DFT results

crystal	symmetry	functional	remark	calculated band gap [eV]
AlCaNaTeO₆	P2₁	r2SCAN+rVV10	-	3.30
GaCdPS	R3m	HSE06+D3	-	2.33
NH₄ZnF₃	P4̄m2	HSE06 hybrid DFT	-	6.08
IrPt₂RbSe₆	P3̄1m	r2SCAN+rVV10	-	1.29
InScSe₂	R3̄m	G0W0 with spin-orbit coupling	-	0.89
ordered CdTe₀.₇₅Se₀.₂₅	I4̄2m	r2SCANh	-	1.56
Ac₂Si₂S₇	P2₁/c	r2SCAN meta-GGA	-	2.75
In₂MgK₂Cs₂As₄	Pban	HSE06 hybrid DFT	-	1.58
LiCd2Zn2AlS6	P1	HSE06 hybrid DFT	-	3.33
ordered Hg₀.₅Zn₀.₅Se	Pna2₁	r2SCAN+rVV10	-	0.52
Ca₃GeSi₂O₉	P1̄	HSE06 hybrid DFT	-	6.26
Ce₅Si₄	P6/mmm	r2SCAN meta-GGA	-	0.00
ZnHoPO	R3̄m	HSE06 hybrid DFT	4f levels left out	1.93
V5W4S	Cmcm	r2SCAN meta-GGA	-	0.00
Mo₅As₂P₄	P6̄m2	r2SCAN meta-GGA	-	0.00
Nb₁₀Ba₉O₃₀	P1̄	r2SCAN meta-GGA	-	0.00